Relaxed structures from a DFT study of P on Si's site at the C core of the Frank partial of vacancy type in SiC (P63mc)

They can include metastable forms and reference structures, such as a clean host or a free molecule. Learned potentials proposed many of the starting structures, and made any amorphous part.

The defect in the dipole's cell (C360PSi359, net moment 1 μB), relaxed in r2SCAN:
720
Lattice="15.9459 -19.0004 0.0069 16.0182 19.0004 0.1043 0 0 12.3107" pbc="T T T"
Si 19.474 -8.434 0.047
C 14.197 -6.486 0.048
C 21.253 -8.998 0.051
Si 24.798 -8.039 0.065
C 19.482 -6.547 0.068
Si 15.984 -5.929 0.064
Si 21.238 -5.864 0.072
C 16.03 -4.056 0.097
C 21.254 -4 0.09
C 10.711 -3.705 0.064
Si 17.798 -3.437 0.102
Si 12.552 -3.344 0.1
C 17.869 -1.564 0.135
Si 21.357 -0.906 0.133
C 8.991 2.857 0.118
C 19.489 3.421 0.14
Si 21.253 3.981 0.13
Si 16.039 4.059 0.144
C 10.693 5.591 0.105
Si 7.113 5.747 0.066
C 21.276 5.848 0.101
C 16.008 5.93 0.118
Si 12.459 6.376 0.118
Si 17.774 6.571 0.109
C 7.126 7.651 0.064
C 12.468 8.25 0.094
C 17.767 8.463 0.088
Si 10.66 8.683 0.085
Si 15.992 9.078 0.089
C 10.663 10.561 0.067
C 12.693 -1.514 0.18
Si 10.985 -0.889 0.216
Si 16.134 -0.936 0.151
C 11.073 0.921 0.225
C 16.105 0.929 0.168
C 21.256 0.918 0.242
Si 19.534 1.548 0.187
Si 14.385 1.558 0.211
C 14.292 3.41 0.158
Si 10.721 3.743 0.165
Si 9.217 1.021 0.386
Si 6.347 0.234 1.224
C 4.492 -0.355 1.348
C 8.003 -3.311 1.407
C 2.629 -2.901 1.448
Si 4.455 -2.305 1.42
Si 0.786 0.324 1.434
C 25.275 0.463 1.429
C 16.783 -16.752 1.475
C 18.617 -14.199 1.522
C 13.234 -14.035 1.507
Si 15.03 -13.487 1.517
Si 20.403 -13.517 1.548
C 15.042 -11.567 1.544
C 9.731 -11.096 1.521
Si 13.285 -10.821 1.538
C 7.945 -8.385 1.503
Si 11.514 -8.147 1.54
C 6.167 -5.671 1.477
Si 7.971 -5.223 1.463
Si 27.187 0.529 1.52
C 6.349 2.286 1.478
Si 2.66 2.879 1.472
C 20.401 -11.589 1.574
Si 18.606 -10.995 1.562
C 18.598 -9.096 1.58
C 13.266 -8.927 1.555
C 23.926 -8.751 1.602
Si 16.83 -8.456 1.576
Si 22.119 -8.306 1.595
C 16.845 -6.566 1.6
C 22.119 -6.439 1.608
C 11.52 -6.262 1.556
Si 18.612 -5.936 1.61
Si 13.341 -5.834 1.59
Si 23.866 -5.708 1.603
C 18.647 -4.064 1.635
C 13.399 -3.982 1.634
C 23.844 -3.891 1.603
Si 15.186 -3.42 1.644
Si 20.399 -3.402 1.635
Si 9.82 -3.01 1.605
Si 25.493 -2.966 1.598
C 29.111 -2.934 1.578
Si 24.226 -1.087 1.562
C 30.897 -0.306 1.553
C 27.369 2.523 1.577
Si 29.185 3.026 1.585
Si 8.032 3.306 1.634
Si 23.88 3.792 1.587
C 8.029 5.213 1.615
C 23.933 5.646 1.598
Si 25.754 6.001 1.609
Si 9.776 6.093 1.643
Si 20.418 6.504 1.638
C 9.799 7.974 1.624
Si 7.982 8.373 1.605
C 15.122 8.422 1.632
C 20.417 8.39 1.62
Si 23.994 8.721 1.612
Si 13.33 8.943 1.63
Si 18.657 9.076 1.623
C 13.318 10.841 1.609
C 18.642 10.976 1.607
Si 11.51 11.302 1.604
Si 22.203 11.415 1.603
Si 16.858 11.633 1.605
C 11.495 13.215 1.594
C 16.842 13.555 1.587
Si 13.216 14.091 1.587
Si 18.638 14.174 1.579
Si 14.971 16.756 1.564
C 15.277 -1.554 1.687
C 20.488 -1.544 1.667
Si 13.555 -0.922 1.719
Si 18.733 -0.935 1.677
C 13.563 0.922 1.746
C 18.679 0.927 1.717
Si 16.952 1.562 1.712
C 11.677 3.316 1.698
C 16.892 3.438 1.684
C 22.093 3.356 1.671
Si 13.41 3.994 1.694
Si 18.645 4.053 1.676
C 13.37 5.84 1.659
C 18.639 5.931 1.65
Si 15.128 6.538 1.654
C 9.964 -1.165 1.782
Si 11.836 1.508 1.794
Si 22.179 1.499 1.811
C 8.776 -0.061 2.033
C 7.288 -0.553 2.603
Si 7.181 -2.508 2.9
Si 3.562 0.307 2.922
Si 24.468 1.268 2.928
C 14.043 -16.691 3.015
Si 15.87 -16.098 3.02
Si 8.847 -7.849 3.042
C 8.834 -5.946 3.02
Si 5.313 -4.947 3.009
C 5.348 -2.999 2.969
C 1.72 -0.324 2.961
C 3.586 2.238 3.002
Si 5.399 2.91 3.028
C 15.914 -14.171 3.051
Si 17.71 -13.555 3.064
Si 12.381 -13.297 3.05
C 17.717 -11.636 3.094
C 12.384 -11.38 3.073
Si 15.942 -10.968 3.088
Si 21.264 -10.885 3.121
Si 10.636 -10.569 3.063
C 15.936 -9.072 3.108
C 21.253 -8.998 3.129
C 10.6 -8.674 3.072
Si 14.179 -8.366 3.101
Si 19.474 -8.434 3.125
Si 24.798 -8.039 3.142
C 14.197 -6.486 3.126
C 19.482 -6.547 3.146
C 24.8 -6.171 3.141
Si 15.984 -5.93 3.143
Si 21.238 -5.864 3.15
Si 10.661 -5.571 3.094
Si 26.52 -5.261 3.139
C 10.71 -3.702 3.141
Si 22.993 -3.311 3.141
C 26.493 -3.334 3.135
Si 28.159 -2.328 3.114
C 23.154 -1.42 3.125
C 28.07 -0.27 3.074
Si 29.959 0.355 3.092
C 24.702 3.097 3.109
Si 26.542 3.322 3.123
C 5.383 4.871 3.079
C 26.603 5.25 3.145
Si 7.115 5.746 3.143
Si 23.076 6.325 3.145
C 7.128 7.651 3.141
C 23.076 8.204 3.149
C 10.663 10.561 3.144
C 21.304 10.848 3.144
C 15.974 10.981 3.148
Si 14.174 11.554 3.145
Si 19.539 11.586 3.142
C 14.147 13.494 3.128
C 19.53 13.508 3.122
Si 15.928 14.189 3.123
C 15.905 16.117 3.104
Si 17.726 16.751 3.09
C 16.032 -4.059 3.176
C 21.253 -4 3.167
Si 17.798 -3.437 3.18
Si 12.551 -3.338 3.178
C 17.872 -1.565 3.213
Si 16.137 -0.936 3.228
Si 21.356 -0.906 3.21
C 8.987 2.862 3.196
C 14.29 3.408 3.233
C 19.488 3.421 3.217
Si 10.729 3.745 3.231
Si 21.253 3.981 3.208
Si 16.033 4.057 3.221
C 10.689 5.601 3.19
C 21.276 5.848 3.178
C 16.009 5.93 3.195
Si 12.458 6.377 3.195
Si 17.773 6.571 3.187
C 12.468 8.252 3.173
C 17.768 8.463 3.166
Si 10.66 8.682 3.163
Si 21.322 8.954 3.156
Si 15.993 9.079 3.167
C 12.693 -1.511 3.257
Si 10.985 -0.871 3.305
C 16.116 0.929 3.253
C 21.255 0.918 3.319
Si 14.388 1.55 3.278
Si 19.532 1.548 3.264
C 11.041 0.918 3.352
Si 9.22 1.024 3.472
Si 6.35 0.237 4.303
C 4.494 -0.355 4.425
Si 7.97 -5.224 4.54
C 8 -3.313 4.484
C 2.629 -2.9 4.526
Si 4.456 -2.304 4.498
Si 0.787 0.324 4.511
C 25.275 0.463 4.506
Si 2.661 2.879 4.55
C 16.783 -16.752 4.553
C 18.618 -14.2 4.599
C 13.234 -14.035 4.585
Si 15.03 -13.487 4.594
Si 20.404 -13.517 4.626
C 15.042 -11.567 4.622
C 9.731 -11.096 4.599
Si 18.607 -10.995 4.64
Si 13.285 -10.821 4.616
C 13.266 -8.927 4.633
C 7.945 -8.384 4.58
Si 11.514 -8.146 4.617
C 11.52 -6.261 4.633
C 6.166 -5.672 4.555
Si 24.225 -1.087 4.64
C 30.897 -0.306 4.631
Si 27.187 0.529 4.598
C 6.348 2.287 4.557
Si 14.971 16.756 4.642
C 20.402 -11.589 4.652
C 18.599 -9.096 4.658
C 23.925 -8.75 4.679
Si 16.83 -8.456 4.654
Si 22.118 -8.305 4.673
C 16.845 -6.567 4.679
C 22.118 -6.439 4.686
Si 18.612 -5.936 4.688
Si 13.341 -5.833 4.667
Si 23.866 -5.708 4.681
C 18.647 -4.064 4.713
C 13.399 -3.982 4.711
C 23.844 -3.891 4.68
Si 15.186 -3.419 4.721
Si 20.4 -3.402 4.713
Si 9.817 -3.011 4.684
Si 25.493 -2.966 4.676
C 29.111 -2.934 4.656
C 20.489 -1.545 4.745
C 27.369 2.523 4.655
Si 29.186 3.026 4.663
Si 8.033 3.308 4.708
C 22.092 3.356 4.749
Si 23.879 3.792 4.664
C 8.029 5.216 4.695
C 23.933 5.646 4.675
C 13.37 5.84 4.736
C 18.64 5.931 4.728
Si 25.754 6.001 4.687
Si 9.775 6.097 4.722
Si 15.127 6.538 4.731
Si 20.418 6.504 4.716
C 9.797 7.978 4.705
Si 7.981 8.374 4.683
C 15.122 8.422 4.71
C 20.417 8.39 4.698
Si 23.994 8.722 4.689
Si 13.33 8.944 4.708
Si 18.657 9.076 4.701
C 13.318 10.841 4.687
C 18.642 10.976 4.684
Si 11.509 11.301 4.682
Si 22.203 11.415 4.68
Si 16.858 11.634 4.683
C 11.495 13.215 4.671
C 16.842 13.556 4.665
Si 13.216 14.091 4.665
Si 18.639 14.174 4.657
C 15.278 -1.554 4.765
Si 13.554 -0.918 4.793
Si 18.734 -0.936 4.755
C 13.562 0.924 4.824
C 18.683 0.927 4.798
Si 16.956 1.561 4.79
C 11.677 3.319 4.778
C 16.891 3.438 4.762
Si 13.409 3.991 4.768
Si 18.644 4.054 4.754
C 9.953 -1.176 4.872
Si 11.827 1.507 4.874
Si 22.177 1.499 4.889
C 8.768 -0.067 5.118
C 7.285 -0.555 5.686
C 5.347 -3 6.047
Si 7.179 -2.508 5.977
C 1.721 -0.324 6.039
Si 3.563 0.307 5.999
Si 24.468 1.268 6.006
C 14.043 -16.691 6.093
Si 15.871 -16.098 6.098
C 15.914 -14.171 6.129
Si 17.71 -13.555 6.142
Si 12.381 -13.297 6.128
Si 10.636 -10.569 6.141
C 10.6 -8.674 6.15
Si 8.847 -7.849 6.119
C 8.834 -5.946 6.097
Si 5.313 -4.947 6.086
C 3.586 2.238 6.08
Si 5.399 2.91 6.105
C 17.717 -11.636 6.171
C 12.384 -11.38 6.15
Si 15.941 -10.968 6.166
Si 21.264 -10.885 6.199
C 15.936 -9.072 6.186
C 21.253 -8.998 6.207
Si 14.178 -8.365 6.178
Si 19.474 -8.434 6.203
Si 24.798 -8.039 6.22
C 14.197 -6.486 6.203
C 19.482 -6.547 6.224
C 24.8 -6.171 6.219
Si 15.984 -5.93 6.22
Si 21.238 -5.864 6.228
Si 10.661 -5.571 6.172
Si 26.52 -5.261 6.217
C 21.253 -4 6.245
C 10.71 -3.703 6.22
Si 22.993 -3.311 6.219
C 26.493 -3.334 6.212
Si 28.159 -2.328 6.192
C 23.154 -1.42 6.203
C 28.07 -0.27 6.151
Si 29.959 0.355 6.17
C 24.702 3.097 6.187
Si 26.542 3.322 6.201
C 5.383 4.871 6.158
C 26.603 5.25 6.223
Si 7.115 5.746 6.221
Si 23.076 6.325 6.223
C 7.128 7.651 6.22
C 23.076 8.204 6.227
C 17.768 8.463 6.244
Si 10.66 8.682 6.242
Si 21.322 8.954 6.233
Si 15.993 9.079 6.244
C 10.663 10.561 6.223
C 21.304 10.848 6.222
C 15.974 10.981 6.226
Si 14.174 11.554 6.222
Si 19.539 11.586 6.22
C 14.148 13.494 6.206
C 19.529 13.508 6.199
Si 15.928 14.189 6.201
C 15.905 16.117 6.182
Si 17.727 16.751 6.168
C 16.031 -4.059 6.254
Si 17.798 -3.437 6.258
Si 12.551 -3.338 6.253
C 17.872 -1.565 6.292
C 12.693 -1.511 6.334
Si 16.136 -0.936 6.304
Si 21.356 -0.906 6.288
C 16.116 0.929 6.332
Si 19.532 1.548 6.343
Si 14.388 1.55 6.348
C 8.987 2.862 6.273
C 14.29 3.409 6.311
C 19.488 3.421 6.295
Si 10.729 3.746 6.302
Si 21.252 3.981 6.285
Si 16.034 4.058 6.298
C 10.688 5.601 6.27
C 21.276 5.848 6.256
C 16.009 5.93 6.273
Si 12.458 6.377 6.27
Si 17.773 6.571 6.264
C 12.468 8.252 6.251
Si 10.985 -0.873 6.381
C 11.041 0.917 6.449
C 21.255 0.918 6.398
Si 9.221 1.025 6.549
Si 6.35 0.235 7.381
C 4.495 -0.355 7.504
C 16.783 -16.752 7.63
C 6.167 -5.671 7.633
Si 7.971 -5.222 7.618
C 8.002 -3.309 7.562
C 2.629 -2.901 7.604
Si 4.455 -2.305 7.575
Si 0.786 0.324 7.589
C 25.276 0.463 7.584
C 6.348 2.287 7.635
Si 2.66 2.879 7.627
C 18.617 -14.2 7.677
C 13.234 -14.035 7.662
Si 15.03 -13.487 7.672
Si 20.403 -13.517 7.703
C 15.042 -11.567 7.699
C 20.401 -11.589 7.729
C 9.731 -11.096 7.677
Si 18.606 -10.995 7.717
Si 13.285 -10.821 7.693
C 18.598 -9.096 7.735
C 13.266 -8.927 7.71
Si 16.83 -8.456 7.732
C 7.945 -8.384 7.658
Si 11.514 -8.147 7.694
C 11.52 -6.262 7.711
Si 13.341 -5.833 7.744
C 29.111 -2.934 7.733
Si 24.226 -1.087 7.718
C 30.897 -0.306 7.708
Si 27.187 0.529 7.676
C 27.369 2.523 7.732
Si 29.185 3.026 7.741
Si 23.88 3.792 7.742
C 11.495 13.215 7.749
C 16.842 13.556 7.742
Si 13.216 14.091 7.743
Si 18.638 14.174 7.734
Si 14.971 16.756 7.719
C 23.926 -8.751 7.757
Si 22.119 -8.306 7.751
C 16.845 -6.566 7.757
C 22.119 -6.439 7.764
Si 18.612 -5.936 7.766
Si 23.866 -5.708 7.758
C 18.647 -4.064 7.791
C 13.399 -3.981 7.789
C 23.844 -3.891 7.758
Si 15.186 -3.419 7.798
Si 20.399 -3.402 7.791
Si 9.82 -3.01 7.762
Si 25.493 -2.966 7.753
C 15.277 -1.553 7.843
C 20.488 -1.544 7.823
Si 18.733 -0.935 7.833
Si 8.031 3.306 7.783
C 16.891 3.438 7.84
C 22.093 3.356 7.827
Si 13.411 3.995 7.842
Si 18.645 4.054 7.831
C 8.029 5.213 7.775
C 23.933 5.646 7.753
C 13.37 5.84 7.814
C 18.639 5.931 7.806
Si 25.754 6.001 7.765
Si 9.776 6.092 7.801
Si 15.128 6.538 7.807
Si 20.418 6.504 7.793
C 9.798 7.974 7.786
Si 7.982 8.373 7.762
C 15.122 8.422 7.787
C 20.417 8.39 7.776
Si 23.994 8.721 7.767
Si 13.329 8.943 7.785
Si 18.657 9.076 7.778
C 13.318 10.84 7.765
C 18.642 10.976 7.762
Si 11.51 11.302 7.759
Si 22.203 11.415 7.758
Si 16.858 11.634 7.761
Si 13.554 -0.921 7.868
C 13.563 0.923 7.902
C 18.679 0.928 7.878
Si 16.952 1.562 7.869
C 11.677 3.317 7.858
C 9.962 -1.171 7.957
Si 11.836 1.509 7.952
Si 22.179 1.499 7.967
C 8.782 -0.062 8.201
C 7.29 -0.55 8.767
C 5.348 -2.999 9.125
Si 7.181 -2.508 9.057
C 1.72 -0.324 9.117
Si 3.562 0.307 9.076
Si 24.468 1.268 9.083
C 14.043 -16.691 9.17
Si 15.87 -16.098 9.175
C 15.914 -14.171 9.206
Si 17.71 -13.555 9.219
Si 12.381 -13.297 9.206
C 17.717 -11.636 9.249
C 12.384 -11.38 9.228
Si 15.941 -10.968 9.243
Si 10.636 -10.569 9.218
C 10.601 -8.674 9.227
Si 8.847 -7.85 9.197
C 8.834 -5.946 9.175
Si 10.661 -5.574 9.249
Si 5.313 -4.947 9.164
C 28.07 -0.27 9.229
Si 29.959 0.355 9.247
C 3.586 2.238 9.158
Si 5.398 2.911 9.182
C 5.382 4.871 9.235
Si 17.726 16.751 9.245
Si 21.263 -10.884 9.277
C 15.936 -9.072 9.264
C 21.253 -8.998 9.284
Si 14.179 -8.366 9.256
Si 19.474 -8.434 9.281
Si 24.798 -8.039 9.298
C 14.197 -6.486 9.281
C 19.482 -6.547 9.302
C 24.801 -6.171 9.296
Si 15.984 -5.929 9.299
Si 21.238 -5.864 9.305
Si 26.52 -5.261 9.294
C 16.03 -4.056 9.333
C 21.254 -4 9.323
C 10.71 -3.704 9.298
Si 17.798 -3.436 9.336
Si 12.551 -3.342 9.331
Si 22.993 -3.311 9.297
C 26.493 -3.334 9.29
Si 28.159 -2.327 9.269
C 23.154 -1.42 9.28
C 24.703 3.097 9.264
Si 26.542 3.322 9.279
C 26.603 5.251 9.301
Si 7.113 5.746 9.298
C 21.276 5.848 9.334
Si 23.076 6.325 9.3
Si 12.458 6.374 9.348
Si 17.774 6.571 9.342
C 7.126 7.651 9.298
C 12.467 8.249 9.329
C 23.076 8.204 9.305
C 17.767 8.463 9.322
Si 10.66 8.682 9.32
Si 21.322 8.954 9.311
Si 15.992 9.078 9.322
C 10.663 10.561 9.3
C 21.304 10.848 9.299
C 15.974 10.981 9.304
Si 14.174 11.554 9.3
Si 19.539 11.586 9.297
C 14.148 13.494 9.284
C 19.53 13.508 9.277
Si 15.928 14.189 9.278
C 15.905 16.117 9.26
C 17.869 -1.563 9.37
C 12.691 -1.51 9.412
Si 16.134 -0.936 9.381
Si 21.357 -0.906 9.366
C 16.106 0.93 9.417
Si 19.534 1.548 9.421
Si 14.385 1.558 9.416
C 8.988 2.856 9.353
C 14.291 3.41 9.387
C 19.489 3.421 9.373
Si 10.72 3.738 9.371
Si 21.253 3.981 9.363
Si 16.038 4.059 9.375
C 10.692 5.589 9.355
C 16.008 5.929 9.35
Si 10.98 -0.891 9.469
C 21.256 0.918 9.475
C 11.058 0.92 9.574
Si 9.204 1.02 9.644
Si 6.345 0.234 10.458
C 7.997 -3.317 10.64
C 4.492 -0.355 10.581
C 16.783 -16.752 10.708
C 13.234 -14.035 10.74
Si 15.03 -13.487 10.75
C 7.945 -8.384 10.736
C 6.165 -5.673 10.71
Si 7.969 -5.227 10.696
C 2.629 -2.901 10.681
Si 4.455 -2.306 10.653
Si 0.786 0.324 10.667
C 25.275 0.463 10.662
C 6.349 2.287 10.713
Si 2.66 2.879 10.705
C 18.617 -14.199 10.755
Si 20.402 -13.517 10.781
C 15.042 -11.567 10.777
C 20.401 -11.589 10.807
C 9.731 -11.096 10.754
Si 18.606 -10.995 10.795
Si 13.285 -10.821 10.771
C 18.598 -9.096 10.813
C 13.266 -8.927 10.788
C 23.925 -8.75 10.835
Si 16.83 -8.456 10.809
Si 22.118 -8.305 10.828
Si 11.514 -8.147 10.772
C 16.845 -6.566 10.834
C 22.119 -6.439 10.842
C 11.52 -6.262 10.789
Si 18.612 -5.936 10.843
Si 13.341 -5.834 10.822
Si 23.866 -5.708 10.836
C 23.844 -3.891 10.836
Si 9.814 -3.022 10.84
Si 25.494 -2.967 10.831
C 29.111 -2.934 10.811
Si 24.226 -1.087 10.795
C 30.897 -0.306 10.786
Si 27.187 0.529 10.753
C 27.369 2.523 10.81
Si 29.186 3.026 10.818
Si 23.88 3.792 10.82
C 23.933 5.646 10.831
Si 25.754 6.001 10.842
Si 7.98 8.374 10.838
Si 23.994 8.721 10.845
C 13.318 10.84 10.842
C 18.642 10.976 10.84
Si 11.51 11.302 10.837
Si 22.202 11.414 10.836
Si 16.858 11.634 10.838
C 11.496 13.215 10.827
C 16.842 13.555 10.82
Si 13.216 14.091 10.82
Si 18.638 14.174 10.812
Si 14.971 16.756 10.797
C 18.647 -4.063 10.869
C 13.398 -3.981 10.866
Si 15.183 -3.417 10.876
Si 20.4 -3.402 10.868
C 15.269 -1.543 10.92
C 20.488 -1.544 10.9
Si 13.542 -0.932 10.949
Si 18.733 -0.935 10.911
Si 16.956 1.564 10.946
Si 8.03 3.309 10.864
C 11.682 3.256 10.939
C 16.892 3.44 10.917
C 22.093 3.357 10.904
Si 13.428 3.988 10.925
Si 18.646 4.054 10.909
C 8.027 5.214 10.851
C 13.363 5.83 10.892
C 18.64 5.931 10.883
Si 9.772 6.096 10.877
Si 15.127 6.535 10.886
Si 20.419 6.504 10.871
C 9.797 7.976 10.86
C 15.12 8.419 10.865
C 20.417 8.39 10.853
Si 13.329 8.943 10.863
Si 18.657 9.076 10.856
C 9.948 -1.186 11.027
C 13.505 0.944 10.982
C 18.681 0.928 10.953
P 11.824 1.499 11.026
Si 22.179 1.499 11.045
C 8.764 -0.076 11.277
C 7.283 -0.557 11.84
Si 7.178 -2.511 12.134
C 14.043 -16.691 12.248
Si 5.312 -4.948 12.242
C 5.346 -3.001 12.202
C 1.72 -0.324 12.194
Si 3.561 0.307 12.155
Si 24.468 1.268 12.161
C 3.586 2.238 12.235
Si 15.87 -16.098 12.253
C 15.914 -14.171 12.284
Si 17.71 -13.555 12.297
Si 12.381 -13.297 12.283
C 17.717 -11.636 12.327
C 12.384 -11.38 12.306
Si 15.941 -10.968 12.321
Si 10.636 -10.569 12.296
C 15.936 -9.072 12.341
C 10.601 -8.674 12.305
Si 14.179 -8.366 12.334
Si 8.847 -7.85 12.275
C 8.834 -5.946 12.253
Si 10.662 -5.574 12.328
Si 28.159 -2.328 12.347
C 28.07 -0.27 12.307
Si 29.959 0.355 12.325
Si 5.398 2.911 12.261
C 24.703 3.097 12.342
C 5.382 4.871 12.313
C 15.905 16.117 12.337
Si 17.726 16.751 12.323
Si 21.263 -10.884 12.354
C 24.801 -6.171 12.374
Si 26.52 -5.261 12.372
Si 22.993 -3.311 12.374
C 26.493 -3.334 12.368
C 23.154 -1.42 12.358
Si 26.542 3.322 12.356
C 26.603 5.251 12.378
Si 23.076 6.325 12.378
C 23.076 8.204 12.382
Si 21.322 8.954 12.389
C 21.304 10.847 12.377
C 15.974 10.981 12.38
Si 14.174 11.554 12.378
Si 19.539 11.586 12.375
C 14.148 13.494 12.361
C 19.529 13.508 12.355
Si 15.928 14.189 12.356
